DFT results

Compound & System & Functional & Remark & Result \\
\hline
AlN(0001), with NH2 on three in four of the top Al atoms and NH3 on the rest, carrying the product of Mo(CO)6 → Mo(CO)5* + CO & reaction Mo(CO)5* + H2 → Mo(CO)4(H2)* + CO, slab cell with a surface area of 1.00 nm² & r2SCAN+rVV10 & not checked against measurements; a lower path may exist; the ligand could probably leave far faster unaided; the polar slab has an unscreened field; the saddle may be that of another motion & E$_{TS}$ − E$_{IS}$, with the adsorbed state as initial state (IS) 1.46 eV; energy of the transition state with respect to the separated reactants 1.38 eV \\
otherwise hydrogen-covered 4H-SiC(11-20) & reaction C2H2(g) → C2H2* (addition to dangling bonds; one C atom bonds to the bare site) at a bare Si atom, neighbouring C site occupied by H, cell area 1.07 nm² & RPBE//r2SCAN+rVV10 & r2SCAN+rVV10 missed its lab check on barriers; the saddle covers only part of the step; the saddle may be that of another motion & forward barrier from the beginning of the reaction path 0.16 eV; E$_{TS}$ − E(separated reactants) 0.22 eV \\
clean GaAs(001)-β2(2×4) & reaction H2O(g) → OH* + H* (dissociative adsorption) at the two atoms of one dimer (bare As and bare As), the dimer is a top one, 2.55 nm² cell & rev-vdW-DF2//r2SCAN+rVV10 & r2SCAN+rVV10 missed its lab check on barriers & surface reaction barrier from the adsorbed reactant, E$_{act}$ 2.61 eV; E$_{TS}$ − E(separated reactants) 1.93 eV; reverse barrier 0.88 eV \\
H-covered Ge(111) with one adatom bound to each topmost Ge & etch step (*Ge)SiHF2 + HF(g) → *GeH + SiHF3(g) (HF breaking the last Si-Ge back bond), 1.25 nm² slab model & HSE06-D3(BJ)//r2SCAN+rVV10 & r2SCAN+rVV10 missed its lab check on barriers & E(TS) − E(adsorbed reactants) 1.48 eV; energy of the transition state with respect to the infinitely separated reactants 1.25 eV; backward barrier from the surface-bound products 2.50 eV \\
clean (100)-oriented TiN surface & reaction Ru(tmm)(CO)3 → Ru(tmm)(CO)2* + CO* (Ru(tmm)(CO)3 = tricarbonyl(trimethylenemethane)ruthenium) at a full inhibitor layer of benzenethiol (bound by PhSH → C6H5S* + ½ H2; 2.8 per nm²), less one molecule per cell,, slab cell with a surface area of 1.78 nm² & r2SCAN+rVV10 & not checked against measurements; a spectator ligand has slipped on or left its metal; an unconfirmed saddle; its electronic state is in doubt & E$_{TS}$ − E$_{IS}$, with the adsorbed state as initial state (IS) 1.52 eV \\
otherwise H-covered Si(001)-2×1 with rebonded SB steps & reaction SiHCl3(g) → SiHCl2* + Cl* (dissociative adsorption; SiHCl2 goes to the Ge atom and Cl to the Si atom) at two neighbouring rebonded atoms at a step's foot (bare Si and bare Ge), 4.73 nm² cell & RPBE//r2SCAN+rVV10 & r2SCAN+rVV10 missed its lab check on barriers & surface reaction barrier from the adsorbed reactant, E$_{act}$ 0.10 eV; E$_{TS}$ − E(separated reactants) 0.37 eV; reverse barrier 1.97 eV; ΔE‡_overall, largest rise from any state to a subsequent one 0.37 eV \\
clean Si(001)-2×1, with one P atom in the nearest like top site that isn't bonded to the site & reaction PH3(g) → PH2* + H* (dissociative adsorption) at the two atoms of one dimer (bare Si and bare Si), 2.36 nm² cell & rev-vdW-DF2//r2SCAN+rVV10 & r2SCAN+rVV10 missed its lab check on barriers; the adsorbed state is at another site & surface reaction barrier from the adsorbed reactant, E$_{act}$ 0.73 eV \\
α-cristobalite SiO$_2$(101) with 4.9 Q³ silanols per nm² & reaction O-H* + MoOCl4 → O-MoOCl3* + HCl, slab cell with a surface area of 1.63 nm² & rev-vdW-DF2//r2SCAN+rVV10 & r2SCAN+rVV10 missed its lab check on barriers; a lower path may exist & E$_{TS}$ − E$_{IS}$, with the adsorbed state as initial state (IS) 0.74 eV; energy of the transition state with respect to the separated reactants -0.02 eV \\
methylated silica glass (SiCOH) with three Si atoms per methyl group (simulation cell Si$_{30}$C$_{10}$O$_{55}$H$_{30}$) & reaction Si-CH3 + HF → Si-F + CH4 of one molecule with one Si-CH3 bond, at the bond giving the lowest saddle point located & r2SCAN on r2SCAN+rVV10 geometries & barely checked against measurements; the glass is a bond-switching model; probably about 0.2 eV too low, to judge by coupled cluster on molecules & activation energy E$_a$ from the lowest-energy pre-reaction state at the bond 1.65 eV \\
H-passivated Si(001)-(2×1) with rebonded SB step edges & reaction H* + H* → H2(g) (recombinative desorption) at the two atoms of the upper terrace's last dimer (Si-H and Si-H), lateral cell area of 4.73 nm² & r2SCAN+rVV10 & this method missed its lab check on barriers; a bare dimer is flat rather than buckled in some state & forward reaction barrier, E$_a$,fwd 2.61 eV; backward barrier from the adsorbed products 0.53 eV \\
amorphous Si3N4 with 4.3 NH2 and 4.3 NH per nm² & reaction NH2* + HCOOH → O2CH* + NH3, 1.16 nm² cell & rev-vdW-DF2//r2SCAN+rVV10 & r2SCAN+rVV10 missed its lab check on barriers; its edge-sharing tetrahedra may be unusually reactive; one patch of a glass that a learned potential made; the slab has a lower form & E$_{TS}$ − E$_{IS}$, with the adsorbed state as initial state (IS) 0.89 eV; energy of the transition state with respect to the separated reactants -0.06 eV \\
Cu native-oxide surrogate, Cu$_2$O(100) with 5.6 bridging OH per square nanometer & reaction O-H* + AlMe3 → O-AlMe2* + CH4 (AlMe3 = trimethylaluminium), slab cell with a surface area of 1.43 nm² & HSE06-D3(BJ)//r2SCAN+rVV10 & r2SCAN+rVV10 missed its lab check on barriers & E$_{TS}$ − E$_{IS}$, with the adsorbed state as initial state (IS) 0.52 eV; energy of the transition state with respect to the separated reactants -0.98 eV \\
hydroxylated monoclinic ZrO2(-111), with 4.5 bridging OH per nm² & reaction Ru(chd)(CO)3 → Ru(chd)(CO)2* + CO (Ru(chd)(CO)3 = tricarbonyl(1,3-cyclohexadiene)ruthenium), 1.33 nm² cell & ωB97M-V//r2SCAN+rVV10 & r2SCAN+rVV10 missed its lab check on barriers & E$_{TS}$ − E$_{IS}$, with the adsorbed state as initial state (IS) 1.48 eV; energy of the transition state with respect to the separated reactants 0.57 eV \\
non-crystalline HfO$_2$ with 6.7 surface OH groups per square nanometer & reaction OH* + toluidine → C7H8N* + H2O (toluidine = p-toluidine), slab cell with a surface area of 1.19 nm² & rev-vdW-DF2//r2SCAN+rVV10 & r2SCAN+rVV10 missed its lab check on barriers; one patch of a glass that a learned potential made & E$_{TS}$ − E$_{IS}$, with the adsorbed state as initial state (IS) 1.05 eV; energy of the transition state with respect to the separated reactants -0.25 eV \\
GaN(0001), with three Cl for every four top Ga atoms & etch step *GaCl + *N + HF(g) + H2O(g) → *GaCl-F + *N-H + H2O(g) (HF splitting its H-F bond over GaCl and N, with H2O as the proton's relay), site with one N atom initially bonded to four Ga atoms (1.93, 1.94, 1.95, 1.98 Å), 1.05 nm² surface cell & r2SCAN+rVV10 & not checked against measurements; a higher saddle may lie on the way; other bonds change too; the polar slab has an unscreened field; the saddle covers only a later part of the step & forward activation barrier starting from the adsorbed reactant 1.88 eV; E$_{TS}$ − E$_{separated}$ reactants 0.45 eV; effective barrier including desorption, defined as the largest rise from any state to a later state 1.88 eV \\
non-crystalline Al$_2$O$_3$ with 7.2 surface OH groups per square nanometer & reaction O-H* + MoCp2H2 → O-MoH(C5H5)2* + H2 (MoCp2H2 = bis(cyclopentadienyl)dihydridomolybdenum), slab cell with a surface area of 1.11 nm² & rev-vdW-DF2//r2SCAN+rVV10 & r2SCAN+rVV10 missed its lab check on barriers; one patch of a glass that a learned potential made; the slab has a lower form & E$_{TS}$ − E$_{IS}$, with the adsorbed state as initial state (IS) 2.43 eV; energy of the transition state with respect to the separated reactants 1.43 eV \\
clean (100) surface of copper & etch step HCl(g) → Cl (on 4 Cu) + H (on 2 Cu) (HCl breaking its H-Cl bond), A = 1.01 nm² per surface cell & RPBE//r2SCAN+rVV10 & not checked against measurements; a lower path may exist & forward activation barrier starting from the adsorbed reactant 0.20 eV; E$_{TS}$ − E$_{separated}$ reactants 0.36 eV; reverse barrier 1.15 eV; max_(i<j) (E$_j$ − E$_i$) along the reaction path 0.36 eV \\
Hf$_2$Si$_2$O$_5$N$_2$ glass & reaction Si-N + H2O → Si-OH + H-N of one molecule with one Si-N bond, cleavage of one 1.69 Å bond selected for a low-lying TS, attacked Si coordinated to 3 O and 1 N, departing N to 1 Si and 3 Hf at 95°, 97° and 138° relative to the cleaved bond & PBE0-D3(BJ) on r2SCAN+rVV10 geometries & barely checked against measurements; a learned potential made the glass; other bonds change too; probably about 0.2 eV too low, to judge by coupled cluster on molecules; the search is unsure in glasses with a metal; includes the molecule's move from another atom, where it may react more easily; the attacked bond doesn't fully break & activation energy E$_a$ from the lowest-energy pre-reaction state at the bond 0.84 eV \\
Si(001)-(2×1):H surface, apart from the reacting sites & reaction Ge2H6(g) → GeH3* + GeH3* (dissociative adsorption; GeH3 goes to the Si atom and GeH3 to the Sb atom) at the two atoms of one dimer (bare Si and bare Sb), lateral cell area of 2.36 nm² & RPBE//r2SCAN+rVV10 & r2SCAN+rVV10 missed its lab check on barriers; a lower path may exist; other bonds change too; the surface rearranged as it relaxed & forward barrier from the beginning of the reaction path 0.68 eV; E$_{TS}$ − E(separated reactants) 0.93 eV; reverse barrier 0.74 eV; ΔE‡_overall, largest rise from any state to a subsequent one 0.93 eV \\
bare Ru(0001) & reaction HexSH → C6H13S* + H* (by C-H scission; HexSH = hexanethiol), 1.01 nm² cell & rev-vdW-DF2//r2SCAN+rVV10 & r2SCAN+rVV10 missed its lab check on barriers; a lower path may exist & E$_{TS}$ − E$_{IS}$, with the adsorbed state as initial state (IS) 0.64 eV; energy of the transition state with respect to the separated reactants -1.33 eV \\
H-covered Si0.75Ge0.25(001)-2×1, strained to the lattice of Si (−1.0%) & reaction GeH4(g) + H* → GeH3* + H2(g) (exchange with a surface group; the molecule's Ge atom gives one of its own H atoms to the leaving group, and takes the surface's) at a surface Si atom, 2.36 nm² cell & rev-vdW-DF2//r2SCAN+rVV10 & not checked against measurements; a higher saddle may lie on the way; one random arrangement of the alloy; other bonds change too & surface reaction barrier from the adsorbed reactant, E$_{act}$ 1.94 eV; E$_{TS}$ − E(separated reactants) 1.75 eV; backward barrier from the adsorbed products 2.14 eV; energetic span of the reaction path, desorption included (largest rise from any state to a later one) 1.94 eV \\
fluorinated β-Ga2O3(010), with 11.6 F per nm² & ligand transfer F* + GaCl3 → Cl* + GaFCl2, which hands Cl to a top Ga atom (originally bonded to 3 F and 2 O), 1.37 nm² cell & rev-vdW-DF2//r2SCAN+rVV10 & r2SCAN+rVV10 missed its lab check on barriers; a higher saddle may lie on the way; a lower path may exist; the surface is metastable, as it has a lower form & forward activation barrier starting from the adsorbed reactant 0.75 eV; E$_{TS}$ − E$_{separated}$ reactants -0.82 eV; backward barrier from the adsorbed product state 0.30 eV \\
bare Pt(111) & reaction Ru(dmbd)(CO)3 → C9H9O3Ru* + H* (by C-H scission; Ru(dmbd)(CO)3 = tricarbonyl(2,3-dimethylbutadiene)ruthenium), 1.07 nm² cell & RPBE//r2SCAN+rVV10 & r2SCAN+rVV10 missed its lab check on barriers; its electronic state is in doubt; the adsorbed molecule has a nearly broken bond & E$_{TS}$ − E$_{IS}$, with the adsorbed state as initial state (IS) 0.72 eV \\
fluorinated (10-10) facet of wurtzite-phase ZnO carrying 11.9 F per square nanometre & ligand transfer F* + AlCl(CH3)2 → CH3* + AlFCl(CH3), which hands CH3 to a top Zn atom (originally bonded to 4 F and 1 O), A = 1.34 nm² per surface cell & HSE06-D3(BJ)//r2SCAN+rVV10 & r2SCAN+rVV10 missed its lab check on barriers; a higher saddle may lie on the way; a lower path may exist; the surface is metastable, as it has a lower form & forward activation barrier starting from the adsorbed reactant 1.13 eV; E$_{TS}$ − E$_{separated}$ reactants -0.82 eV; backward barrier from the adsorbed product state 1.39 eV; effective barrier including desorption, defined as the largest rise from any state to a later state 1.87 eV \\